r2SCAN+rVV10 gives Hg_Ga (site 1 of 2) in monoclinic Ga2S3 (space group Cc) (1 out of 16) a calculated max. energy gap near E_F of 2.048 eV and a calculated energy separation between the highest filled and lowest empty states of 0.066 eV. Experiment gives undoped Ga2S3 (Cc) a band gap of 3.2 eV. PBEsol gives Cd_In in ZrAuIn (space group F-43m) (1 out of 8) (remark: doubtful) a calculated max. energy gap near E_F of 0.330 eV. DD-PBE0 predicts that Ru substituting for Sr in tetragonal SrHfO3 (space group I4/mcm) (1 in 6) (remark: doubtful: the run may have ended in a false, metastable or unconverged electronic or spin state) has a calculated max. energy gap near E_F of 0.917 eV and a calculated energy separation between the highest filled and lowest empty states of 0.000 eV. Measurements on undoped SrHfO3 (cubic perovskite, Pm-3m) find a band gap of 6.1 eV. HSE06 predicts that Cd_In in ordered Sc0.6In0.2Ga0.2N (space group Imm2) (1 out of 5) has a calculated max. energy gap near E_F of 2.108 eV and a calculated energy separation between the highest filled and lowest empty states of 0.000 eV. rVV10 gives CaSn2S5 (space group Pmmn) a calculated max. energy gap near E_F of 0.887 eV and a calculated energy separation between the highest filled and lowest empty states of 0.887 eV. HSE06 gives Mg2ZnO3 (space group Ama2) a calculated max. energy gap near E_F of 3.665 eV and a calculated energy separation between the highest filled and lowest empty states of 3.665 eV. HSE06 predicts that Sb_Zn (site 3 of 3) in Mg2HgZn3S6 (space group Cm) (1 out of 9) (remark: doubtful) has a calculated max. energy gap near E_F of 1.054 eV. r2SCAN0 predicts that a neutral P vacancy in PBr5 (space group Pbcm) (48-atom cell) (remark: doubtful) has a calculated max. energy gap near E_F of 1.751 eV. HSE06 predicts that Bi_Sb in ordered KPbAs0.5Sb0.5 (space group P3m1) (1 out of 4) has a calculated max. energy gap near E_F of 0.568 eV and a calculated energy separation between the highest filled and lowest empty states of 0.568 eV. PBEsol predicts that K_Na in Na2B2Se7 (space group P-1) (1 out of 8) has a calculated max. energy gap near E_F of 1.482 eV and a calculated energy separation between the highest filled and lowest empty states of 1.482 eV. GW (G0W0@PBEsol) predicts that a neutral Zr-on-Hf antisite in HfZrGe2O8 (space group Pm) (48-atom cell) has a calculated max. energy gap near E_F of 3.944 eV and a calculated energy separation between the highest filled and lowest empty states of 3.944 eV. HSE06 gives Sr2CuP2O8 (space group C2/m) (remark: not the ground state; doubtful) a calculated max. energy gap near E_F of 3.672 eV. LDA predicts that La_Y (site 2 of 2) in YHBrI (space group P-6m2) (1 out of 8) has a calculated max. energy gap near E_F of 2.825 eV and a calculated energy separation between the highest filled and lowest empty states of 2.825 eV. evGW0@r2SCAN gives BeCd4Te5 (space group Imm2) a calculated max. energy gap near E_F of 1.911 eV and a calculated energy separation between the highest filled and lowest empty states of 1.911 eV. DD-RSH-CAM gives Pb_Se (q = 0) in Li2PbGeSe4 (space group I-42m) (calculated in a cell of 32 atoms) a calculated max. energy gap near E_F of 0.672 eV and a calculated energy separation between the highest filled and lowest empty states of 0.672 eV. HSE06+D3(BJ) predicts that In_Sc in ScSb3S6 (space group P21/m) (1 out of 4) has a calculated max. energy gap near E_F of 1.230 eV and a calculated energy separation between the highest filled and lowest empty states of 1.230 eV.